Computed values

Formula; System; Functional; Remark; ⁸⁹Y Fermi contact coupling a_iso [MHz]; Axial component b of the ⁸⁹Y hyperfine tensor (where A∥ = a + 2b) [MHz]
cubic Y₂O₃; (Ca_Y + Zr_Y) complex, charge -1, spin 1/2, on the Y site with 6 O at a mean 2.28 Å and the Y site with 6 O at a mean 2.28 Å, about C1 symmetry, nucleus: Y with 6 O at 2.27 to 2.33 Å, 3.82 Å from the atom with the most spin; DD-PBE0 on HSE06 geometries; "hardly checked against measurements for such a metal; the orbital term is left out, and may be large; the isotropic part lacks core polarization"; -18.1; -1.20